Computed values

polar orthorhombic (Pca21) HfO2 with Al on 6.25% of the cation sites and compensating vacancies on 1.56% of the O sites, (111) film at -2% biaxial strain, one quasi-random Hf30Al2O63 cell, uniform polarization reversal with the polar and spacer layers swapping roles | r2SCAN+rVV10 (remark: not checked against measurements; the polar phase is strongly distorted) | energy difference between the reversed and initial states at fixed dopant positions 13.0 meV per formula unit | half of the polarisation reversal 2P_s along the c-axis 38.3 μC/cm² | spontaneous polarization along the film normal 23.1 μC/cm²
Ga/F co-substituted polar orthorhombic Hf0.5Zr0.5O2, Ga at 3.12% of the cation sublattice and F at 1.56% of the anion sublattice, no applied stress, Zr16Hf15GaO63F quasirandom supercell (one configuration), homogeneous reversal via polar-spacer layer interchange | DFT-LDA (remark: not checked against measurements) | energy difference between the reversed and initial states at fixed dopant positions 15.8 meV per formula unit | half of the polarisation reversal 2P_s along the c-axis 54.0 μC/cm²
polar Pca2₁ HfO2 containing Mg on 3.12% of cation sites together with compensating O-site vacancies on 1.56% of O sites, (111) film with εxx = εyy = +3% in the film plane, one Hf31MgO63 SQS supercell, homogeneous reversal, former spacer layers carrying the polarization afterwards and former polar layers acting as spacers | DFT-LDA (remark: not checked against measurements) | energy difference between the reversed and initial states at fixed dopant positions 11.5 meV per formula unit | half of the polarisation reversal 2P_s along the c-axis 45.3 μC/cm²
Zr-doped polar orthorhombic HfO2 (Pca2₁) with Zr on 50% of cation sites, no applied stress, Hf16Zr16O64 quasirandom supercell (one configuration), homogeneous reversal via polar-spacer layer interchange | r²SCAN (remark: not checked against measurements) | energy difference between the reversed and initial states at fixed dopant positions 0.1 meV per formula unit | half of the polarisation reversal 2P_s along the c-axis 52.0 μC/cm²
Si-doped polar orthorhombic HfO2 (Pca2₁) with Si on 6.25% of cation sites, (001) film with εxx = εyy = -1% in the film plane, one Hf30Si2O64 SQS supercell, homogeneous reversal, former spacer layers carrying the polarization afterwards and former polar layers acting as spacers | r²SCAN (remark: not checked against measurements) | energy difference between the reversed and initial states at fixed dopant positions -0.6 meV per formula unit | half of the polarisation reversal 2P_s along the c-axis 42.3 μC/cm²
Ti-doped polar orthorhombic Hf0.5Zr0.5O2 (Pca2₁) with Ti on 6.25% of cation sites, (111) film with εxx = εyy = -1% in the film plane, one Hf15Zr15Ti2O64 SQS supercell, homogeneous reversal, former spacer layers carrying the polarization afterwards and former polar layers acting as spacers | r2SCAN+rVV10 (remark: not checked against measurements) | energy difference between the reversed and initial states at fixed dopant positions -0.1 meV per formula unit | half of the polarisation reversal 2P_s along the c-axis 56.3 μC/cm² | spontaneous polarization along the film normal 33.2 μC/cm²
polar Pca2₁ ZrO2 containing Sr on 3.12% of cation sites together with compensating O-site vacancies on 1.56% of O sites, (001) film with εxx = εyy = +1% in the film plane, one Zr31SrO63 SQS supercell, homogeneous reversal, former spacer layers carrying the polarization afterwards and former polar layers acting as spacers | DFT-LDA (remark: not checked against measurements) | energy difference between the reversed and initial states at fixed dopant positions 19.3 meV per formula unit | half of the polarisation reversal 2P_s along the c-axis 48.8 μC/cm²
polar orthorhombic (Pca21) Hf0.5Zr0.5O2 with Al on 6.25% of the cation sites and compensating vacancies on 1.56% of the O sites, (111) film at +1% biaxial strain, one quasi-random Hf15Zr15Al2O63 cell, uniform polarization reversal with the polar and spacer layers swapping roles | GGA-PBEsol (remark: not checked against measurements) | energy difference between the reversed and initial states at fixed dopant positions 25.1 meV per formula unit | half of the polarisation reversal 2P_s along the c-axis 42.2 μC/cm²
polar Pca2₁ HfO2 containing Co on 6.25% of cation sites together with compensating O-site vacancies on 3.12% of O sites, stress-free, one Hf30Co2O62 SQS, homogeneous ferroelectric reversal along the tetragonal-mediated path | r²SCAN (remark: not checked against measurements) | energy difference between the reversed and initial states at fixed dopant positions 18.9 meV per formula unit | half of the polarisation reversal 2P_s along the c-axis 44.6 μC/cm²
polar Pca2₁ HfO2 containing Mn on 3.12% of cation sites together with compensating O-site vacancies on 1.56% of O sites, no applied stress, Hf31MnO63 quasirandom supercell (one configuration), homogeneous reversal via polar-spacer layer interchange | GGA-PBEsol (remark: not checked against measurements) | energy difference between the reversed and initial states at fixed dopant positions 16.7 meV per formula unit | half of the polarisation reversal 2P_s along the c-axis 51.6 μC/cm²
ferroelectric orthorhombic (Pca2_1) HfO2 with 1.56% uncompensated oxygen vacancies (per O site), (111) film at +2% biaxial strain, Hf32O63 cell, uniform polarization reversal with the polar and spacer layers swapping roles | r²SCAN (remark: not checked against measurements) | energy difference between the reversed and initial states at fixed dopant positions 9.0 meV per formula unit | half of the polarisation reversal 2P_s along the c-axis 46.8 μC/cm²
polar orthorhombic (Pca21) HfO2 with Gd on 3.12% of the cation sites, Sc on 3.12% of the cation sites and compensating vacancies on 1.56% of the O sites, stress-free, one quasi-random Hf30GdScO63 cell, uniform polarization reversal with the polar and spacer layers swapping roles | r2SCAN+rVV10 (remark: not checked against measurements) | energy difference between the reversed and initial states at fixed dopant positions 17.8 meV per formula unit | half of the polarisation reversal 2P_s along the c-axis 50.6 μC/cm²
polar Pca2₁ Hf0.5Zr0.5O2 containing Sm on 6.25% of cation sites together with compensating O-site vacancies on 1.56% of O sites, stress-free, one Hf15Zr15Sm2O63 SQS, homogeneous ferroelectric reversal along the tetragonal-mediated path | DFT-LDA (remark: not checked against measurements; the tetragonal structure is distorted) | energy difference between the reversed and initial states at fixed dopant positions 23.9 meV per formula unit | half of the polarisation reversal 2P_s along the c-axis 50.8 μC/cm²
Si-doped polar orthorhombic Hf0.5Zr0.5O2 (Pca2₁) with Si on 6.25% of cation sites, (111) film with εxx = εyy = 0% in the film plane, one Hf15Zr15Si2O64 SQS supercell, homogeneous reversal, former spacer layers carrying the polarization afterwards and former polar layers acting as spacers | r2SCAN+rVV10 (remark: not checked against measurements) | energy difference between the reversed and initial states at fixed dopant positions -2.2 meV per formula unit | half of the polarisation reversal 2P_s along the c-axis 41.3 μC/cm² | spontaneous polarization along the film normal 24.2 μC/cm²
wurtzite GaN with 8.33% Sb on the cation sublattice, cell relaxed to zero stress, single Ga44Sb4N48 SQS, all units switched together via the layered hexagonal phase | r²SCAN (remark: not checked against measurements) | energy difference between the reversed and initial states at fixed dopant positions 5.6 meV per formula unit | half of the polarisation reversal 2P_s along the c-axis 130.6 μC/cm²
Ti-doped polar orthorhombic ZrO2 (Pca2₁) with Ti on 9.38% of cation sites, no applied stress, Zr29Ti3O64 quasirandom supercell (one configuration), homogeneous reversal via polar-spacer layer interchange | r2SCAN+rVV10 (remark: not checked against measurements) | energy difference between the reversed and initial states at fixed dopant positions 0.2 meV per formula unit | half of the polarisation reversal 2P_s along the c-axis 48.4 μC/cm²